Simulation summary

[DFT-r2SCAN] GaAs (gallium monoarsenide) (space group P63/mmc): K_0 = 82 GPa [lab value: GaAs (zincblende, F-43m): bulk modulus 77 GPa]
[PET-OMAD-S (machine-learned potential)] Ga3As2Sb (space group I-4m2), on the lattice of Al3As2Sb: K_0 = 54 GPa
[SevenNet-0 (machine-learned potential)] Cd2VAsO7 (space group C2/m), ordered, space group C2/m, 100% unlike pairs: K_0 = 85 GPa
[SevenNet-l3i5 (machine-learned potential)] Al5PAs3Sb (space group R3m): K_0 = 62 GPa
[PET-MAD-S 1.6+D3(BJ) (machine-learned potential)] Janus SnSSe (space group P3m1): K_0 = 38 GPa
[SevenNet-0+D3(BJ) (machine-learned potential)] H12CuPbN2O6 (space group P-1): K_0 = 37 GPa
[PET-OMat-S (machine-learned potential)] intermetallic Sc2CuGa8 (space group P4/mmm): K_0 = 72 GPa
[MACE-MPA-0 (machine-learned potential)] Hf2NbO6 (hafnium niobium oxide) (space group P-3m1): K_0 = 272 GPa
[DFT-PBE] rock-salt indium mononitride: K_0 = 159 GPa [lab value: bulk modulus 163 GPa (rock-salt, high-pressure phase, zero-pressure value, energy-dispersive XRD)]
[PET-OMat-S+D3(BJ) (machine-learned potential)] ScSbSTe2 (space group R3m): K_0 = 39 GPa
[PET-OMat-S (machine-learned potential)] MoSi3C4 (space group P3m1): K_0 = 208 GPa
[PET-MAD-S 1.6 (machine-learned potential)] ScH2F (space group P4/mmm), in the InH2F lattice: K_0 = 55 GPa